DFT results

initially bare Ge(100), with buckled dimers (p(2×2)), then modified (added F: 12.5 per nm²), recoil ejection of F from the surface, kick along the outward normal to the F atom, which has 1 F-Ge bond to the surface and is outermost, 1.28 nm² cell at 0 K / r²SCAN molecular dynamics (remark: not checked against measurements) / estimated outward kinetic energy of the ejected F atom after a recoil of 5.395 eV: 0.14 eV / estimated outward kinetic energy of the ejected F atom after a recoil of 7.175 eV: 2.06 eV
In-Ga-O in the amorphous phase (In:Ga at. ratio 1:5), Ga atom (bonded to 4 O; 3.10 Å from the defect) at an O vacancy with one H 3.2 Å away (charge -1; as H on metal; the missing O was bonded to 3 Ga; the metals nearest to the vacant site are Ga at 1.6 Å, In at 1.8 Å, Ga at 2.1 Å, Ga at 3.1 Å and Ga at 3.4 Å) / HSE06 on r²SCAN geometries (remark: such values missed their lab check; a learned potential made the glass; metals trap two of the electrons, and in HSE06 such forms are almost never as stable as charge +1; the sign means little, as η is near 1) / gallium-71 quadrupolar coupling C_Q: 23.6 MHz
3C-SiC(001)-2x1, H-covered except at the site, reaction SiH2(g) → SiH2* (addition to dangling bonds; the Si atom bridges the two sites) at the two atoms of one dimer (bare Si and bare Si), cell cross-section 1.52 nm² parallel to the surface / r²SCAN+rVV10 (remark: not checked against measurements; a structure isn't fully relaxed; other bonds change too; the product isn't quite the equation's) / E<sub>rxn</sub> (product vs. separated reactants): -4.14 eV
Nb_2 on α-cristobalite SiO<sub>2</sub>(101) with 4.9 F/nm², no reaction with the surface / PBEsol (remark: the same calculation in r2SCAN+rVV10 missed its lab check; rests on an intact structure that is metastable against reacting with the surface; the flat form isn't level) / E<sub>upright</sub>/heaped − E<sub>flat</sub>: 0.98 eV
diamond cubic Si (space group Fd-3m), Au on Si's site next to interstitial vanadium (V, which isn't a vacancy), charge -1, spin 3/2, about C3v symmetry, nucleus: V with 9 Si at 2.49 to 2.72 Å and 1 Au at 2.61 Å, part of the defect and with the most spin / DD-PBE0 on HSE06 geometries (remark: sensitive to the k-mesh) / spin density integrated over the atom's Voronoi cell: 2.127 electrons
C-type Y<sub>2</sub>O<sub>3</sub>, O self-interstitial next to an O self-interstitial, charge -1, spin 1/2, about C1 symmetry, nucleus: O with 1 O at 1.46 Å and 3 Y at 2.21 to 2.39 Å, part of the defect, 5.63 Å from the atom with the most spin / PBEsol on HSE06 geometries (remark: this charge is never the stable one) / ¹⁷O isotropic hyperfine coupling constant: -0.08 MHz / A<sub>dip</sub>(¹⁷O) (A∥ = A<sub>iso</sub> + 2A_dip): -0.58 MHz / ¹⁷O C<sub>Q</sub>: -17.3 MHz / spin density integrated over the atom's Voronoi cell: 0.003 electrons
Ga-Zn-O in the amorphous phase (Ga:Zn at. ratio 2:1), Ga atom (neighbours O at 1.82, 1.85, 1.90 and 1.91 Å; nearest metal Ga at 3.02 Å; 2.16 Å from the defect) at an O vacancy (charge +2; the missing O was bonded to 2 Ga and 2 Zn; nearest metals Ga at 2.2 Å, Zn at 2.4 Å, Ga at 2.4 Å, Zn at 2.7 Å and Zn at 2.8 Å) / LAK ΔSCF on r²SCAN geometries (remark: not checked against measurements; a learned potential made the glass; without the cell's charged background, about 0.2 eV higher per unit of positive charge) / Ga 2p core-level binding energy shift relative to the Ga average in the defect-free film: 0.67 eV
hydroxylated (-111) surface of monoclinic HfO<sub>2</sub> with 2.3 terminal OH/nm² and 2.3 bridging OH/nm², band of the antisymmetric Si-C stretch of CH3 bonded to Si (mixed with the rock of CH3 bonded to Si; 2 modes per cell) at the reacting site after the step O-H* + SiMe3Cl → O-SiMe3* + HCl, cell covering 1.3 square nanometres / rev-vdW-DF2 (remark: the product may have lower forms) / bond length averaged over the stretching bonds: 1.880 Å
the aqueous cleavage of the Si-O bond of Si(OH)3-OC2H5 (a cluster model of deposited SiO2) by HF, 3 further explicit waters, etchant at 1 mol/L, associative path / ωB97M-V/SMD//B3LYP-D4 (remark: this method missed its lab check; the change with temperature is unreliable) / Gibbs free energy barrier at 80 °C (largest rise from the reactants or any preceding minimum): 76.7 kJ/mol / log10 k (Eyring, per bond, k in s⁻¹, 80 °C, 1 M etchant): 1.5
amorphous Ga2O3, O atom (bonded to 3 Ga; 3.31 Å from the defect) at interstitial H (charge -1; as a hydroxyl; nearest metals Ga at 2.3 Å, Ga at 2.3 Å, Ga at 2.4 Å, Ga at 2.5 Å and Ga at 2.9 Å) / HSE06 on r²SCAN geometries (remark: such values missed their lab check; a learned potential made the glass; metals trap two of the electrons; includes a lasting rearrangement of the glass) / NQCC C_Q for ¹⁷O: 4.57 MHz
pristine AlN(10-10) surface, reaction H2 → H* + H* (dissociative adsorption), cell cross-section 0.93 nm² parallel to the surface / r²SCAN+rVV10 / QTAIM (Bader) charge of the reacting Al atom at the transition state: 2.46 e / QTAIM (Bader) charge of the reacting N atom at the transition state: -2.34 e
bare Ta(110) surface, Cl atom (in ClSi; bonded to Si) of reacted SiHCl3 (split into ClSi (on Ta), H (on Ta) and 2 × Cl (on Ta)), at a coverage of 0.81/nm² / r²SCAN on r²SCAN+rVV10 geometries (remark: other products may be lower) / ground-state Bader charge of Cl: -0.76 e / Bader atomic charge q(Cl) in the core-hole final state, hole charge counted: -0.08 e / Bader electron gain ΔN of the adsorbate in response to core ionization (overestimates the transferred charge): 0.83